Calculated properties

Crystal	Space group	Case	Method	Remark	Result
otherwise bare Ge(001)-(2×1)	-	reaction SnH2* → Sn* + H2(g) (elimination from an adsorbed fragment; the group's H leaves with one of its own H atoms) bridging the two atoms of one dimer (Ge and Ge), 2.56 nm² slab cell	RPBE//r²SCAN+rVV10	not checked against measurements; the surface rearranged as it relaxed	net reaction energy to the desorbed, separated products -0.35 eV; ΔE(ads. products), pre-desorption reaction energy -0.31 eV; ΔE$_{des}$ of the gaseous product -0.05 eV
rutile titania	-	Au$_{\mathrm{Ti}}$ center, total magnetization 1 μB (charge 0) and 0 μB (charge -1), defect in a metastable atomic configuration at charges 0 and -1	hybrid DFT (HSE06)	one charge is never the lowest (negative U); depends on the cell's size; a lower state was found	mass-weighted atomic displacement between the relaxed 0 and -1 charge states 1.63 amu^½ Å; maximum displacement of any atom between the q = 0 and q = -1 geometries 0.14 Å
polar Pca2₁ phase of Hf$_{0.5}$Zr$_{0.5}$O$_2$ with 6.25 cat.% Eu and compensating vacancies on 1.56% of O sites	-	zero pressure, single Hf$_{15}$Zr$_{15}$Eu$_2$O$_{63}$ SQS realization, uniform (no nucleation or domain walls) switching via Pbcm with through-plane O displacement past the cations	HSE06 on r²SCAN+rVV10 geometries	not checked against measurements	polarization switching barrier 170.3 meV per formula unit
hydroxyl-terminated α-Al$_2$O$_3$(0001) at a bridging OH coverage of 15.3 nm⁻²	-	surface O atom (bonded to H and 2 Al, and to Ti of the adsorbate; donating 2 H bonds to O; 0.2 Å above the adsorbate-free surface's top heavy atom) beside intact adsorbed Ti(OMe)4, coverage 0.73 × 10¹⁴ cm⁻²	HSE06 ΔSCF on r²SCAN+rVV10 geometries	its lab check passed, but had no case like this	binding energy E$_b$ of the oxygen 1s level with respect to the vacuum level of the surface without adsorbates (calibrated to one measured line) 535.85 eV; binding energy offset of the oxygen 1s photoemission peak from the substrate's own peak 1.70 eV
the aqueous cleavage of the Si-Si bond of SiHF2-SiH3 (a cluster model of silicon) by HF2⁻ with NH4⁺	-	3 further explicit waters, etchant at 1 mol/L, its parts already together, associative path	ωB97M-V/SMD//B3LYP-D4	this method missed its lab check	contribution of the gas-phase electronic energy to Δ‡G at T = 25 °C 217.1 kJ mol⁻¹; continuum solvation contribution to ΔG‡ at 25 °C -159.0 kJ mol⁻¹; ZPE contribution to ΔG‡ at 25 °C 0.9 kJ mol⁻¹; thermal enthalpy term in the activation free energy at 25 °C -2.1 kJ mol⁻¹; entropic contribution (−TΔS‡) to the Gibbs free energy of activation at 25 °C 4.5 kJ mol⁻¹
wurtzite GaN	P63mc	Ca on Ga's site next to Fe on Ga's site, charge -1, spin 5/2, about Cs symmetry, nucleus: Ga with 4 N at 1.90 to 1.96 Å, 3.21 Å from the atom with the most spin, mean of 2 alike	r²SCAN on HSE06 geometries	-	⁶⁹Ga quadrupole coupling constant -9.45 MHz; Voronoi spin population of the atom 0.017 electrons
(0001) plane of low quartz (α-SiO$_2$) with a silanol number of 9.7 OH/nm² (all geminal)	-	ordered monolayer of the aminosilane C11H19NSi (O-H* + R-SiMe2(NMe2) → O-SiMe2R* + HNMe2, R = benzyl)	BEEF-vdW on rev-vdW-DF2 geometries	this kind of calculation missed its lab check	packing density with the lowest energy per molecule among 1.95, 2.44 and 3.25 1.95 molecules/nm²
silicon	-	nearest-neighbor Zn$_{\mathrm{Si}}$–Se$_{\mathrm{Si}}$ pair, charge +1, spin 1/2, about Cs symmetry, nucleus: Zn with 3 Si at 2.33 to 2.40 Å and 1 Se at 2.62 Å, part of the defect, 2.4 Å from the atom with the most spin	DD-PBE0 on HSE06 geometries	probably depends on the cell's size; the sign means little, as η is near 1	quadrupole coupling constant of ⁶⁷Zn -35.8 MHz
indium(III) arsenide	F$\bar{4}$3m, No. 216	fully relaxed (111)[$\bar{1}$$\bar{1}$2] shear deformation	DFT (r2SCAN)	-	energy increase ΔE relative to the unsheared crystal at 21% shear strain 102.6 meV atom⁻¹; energy increase ΔE relative to the unsheared crystal at 24.5% shear strain 139.9 meV atom⁻¹; energy increase ΔE relative to the unsheared crystal at 28% shear strain 181.4 meV atom⁻¹; energy increase ΔE relative to the unsheared crystal at 31.5% shear strain 224.8 meV atom⁻¹; energy increase ΔE relative to the unsheared crystal at 35% shear strain 268.7 meV atom⁻¹; energy increase ΔE relative to the unsheared crystal at 38.5% shear strain 310.5 meV atom⁻¹
interstitial H in amorphous In-W-O with an In/W atomic ratio of 14/1	-	averaged over O sites coordinated by 4 In	DFT (r2SCAN)	a learned potential made the glass; not checked against measurements	relative site energy versus the average O site (q = +1) 0.06 eV
α-In$_2$Se$_3$-type monolayer of GaInS$_2$Se with S-Ga-Se-In-S stacking from the bottom	-	reversed state with the fourfold cation uppermost, in-plane lattice held at the polar value, polar state having the fourfold cation beneath	r²SCAN+rVV10	not checked against measurements	top of the valence band at 0.25 of the distance from Γ to M referred to the vacuum level above -5.570 eV; E$_{CBM}$ at Γ w.r.t. the vacuum above the top surface -4.171 eV
the reaction SiH2Cl2* → SiHCl2* + H* on Ni/Si-terminated NiSi(111) precovered with 8.6 CO per nm²	-	1.16 nm² cell	RPBE//rev-vdW-DF2	the layer rearranges into a higher form than its reference, and a lower one may exist; the surface itself rearranges; the barrier may be too high, as the path starts above the reactants' lowest state	E$_a$,rev (from separately adsorbed products) 1.68 eV